First-principles data

r²SCAN run on non-crystalline InGaZnO4 formed by cooling at 3 kelvin per picosecond, Zn atom (bonded to 4 O; 3.95 Å from the defect) at an O vacancy (charge 0; the missing O was bonded to 1 In, 1 Ga and 1 Zn; nearest metals Ga at 1.5 Å, Zn at 1.8 Å, In at 1.8 Å, In at 3.4 Å and Zn at 3.4 Å) (remark: not checked against measurements; a learned potential made the glass; with the core hole its sign may differ) finished: Zn 1s binding energy shift in the initial-state approximation, relative to the Zn mean in the pristine film = 0.08 eV, defect-induced initial-state shift in the Zn 1s binding energy of the same atom = -0.06 eV